Simulation summary

1. FePd4Ni7 [P2/m]: DFT-PBEsol average distance between Fe and its 12 nearest neighbours 2.579 Å, average distance between Pd and its 12 nearest neighbours 2.599 Å
2. FeCuPd8Pt [Cm]: DFT (r2SCAN) average distance between Fe and its 12 nearest neighbours 2.697 Å, average distance between Cu and its 12 nearest neighbours 2.702 Å
3. Ni₂MnFe [No. 5]: DFT-PBEsol (remark: doubtful) average distance between Fe and its 12 nearest neighbours 2.473 Å, average distance between Mn and its 12 nearest neighbours 2.475 Å
4. Fe2CoPd8 [C2/m]: DFT-PBEsol average distance between Fe and its 12 nearest neighbours 2.667 Å